Simulation summary

Task: estimate the hybrid DFT (HSE06) result for InZnPS [R3m].
Answer: energy of formation -0.59 eV per atom